Compound, Space group, Functional, Remark, Result
NbFeCo2, P4/mmm, r²SCAN, -, single-crystal elastic constant C11 317 GPa; single-crystal elastic constant C12 106 GPa; single-crystal elastic constant C13 135 GPa; single-crystal elastic constant C33 299 GPa; single-crystal elastic constant C44 113 GPa; single-crystal elastic constant C66 70.1 GPa
Sc5RuRh4, P4/mmm, r²SCAN, -, single-crystal elastic constant C11 264 GPa; single-crystal elastic constant C12 96.5 GPa; single-crystal elastic constant C13 93.4 GPa; single-crystal elastic constant C33 266 GPa; single-crystal elastic constant C44 57.2 GPa; single-crystal elastic constant C66 56.6 GPa
Ti6Nb2Mo, P-3m1, r²SCAN, elastically unstable, single-crystal elastic constant C11 135 GPa; single-crystal elastic constant C12 145 GPa; single-crystal elastic constant C13 111 GPa; single-crystal elastic constant C33 156 GPa; single-crystal elastic constant C44 20.4 GPa; single-crystal elastic constant C14 13.5 GPa
TiMo2GaC2, P6_3/mmc, r²SCAN, -, single-crystal elastic constant C11 408 GPa; single-crystal elastic constant C12 156 GPa; single-crystal elastic constant C13 155 GPa; single-crystal elastic constant C33 390 GPa; single-crystal elastic constant C44 159 GPa